DFT results

P-6m2 LiPd(10-10) on R3m CsGeI3(11-20); r2SCAN+rVV10; shortest distance across 2.35 Å; interface dipole -0.0807 eV
rhombohedral Ti5Al2C3(0001)/orthorhombic SiSe2(010); r2SCAN+rVV10; shortest distance across 2.45 Å; interface dipole -0.323 eV
delafossite PtCoO2(01-12)/tetragonal GeO2(110); r2SCAN+rVV10; shortest distance across 2.00 Å; interface dipole -0.636 eV
hexagonal NiSb(10-10)/hexagonal YCuO2(10-10), coincidence cell 2; r2SCAN+rVV10; shortest distance across 2.61 Å; interface dipole 0.414 eV
fcc Au(111)/rhombohedral RbNdSe2(0001); r2SCAN+rVV10; shortest distance across 3.40 Å; interface dipole 3.05 eV
bcc Ta(110)/rhombohedral AlF3(01-12); r2SCAN+rVV10; shortest distance across 2.22 Å; interface dipole -1.09 eV
Pmmn CuTe(001) on F-43m GaP(100), fit 3; r2SCAN+rVV10; shortest distance across 3.24 Å; interface dipole -0.465 eV
orthorhombic TiSi(001)/half-Heusler ThNiSn(110); r2SCAN+rVV10; shortest distance across 2.29 Å; interface dipole 0.543 eV
C49 ZrSi2(021)/cubic CsAu(110); r2SCAN+rVV10; shortest distance across 2.39 Å; interface dipole 2.65 eV
Cmmm Ta5B6(010) on P-6m2 WC(10-10); r2SCAN+rVV10; shortest distance across 1.57 Å
orthorhombic ScGe2(010)/trigonal CaMg2N2(10-11); r2SCAN+rVV10; shortest distance across 1.87 Å; interface dipole 2.05 eV
α2-Ti3Al(0001)/trigonal Ho2O2Se(0001); r2SCAN+rVV10; shortest distance across 1.98 Å; interface dipole 1.79 eV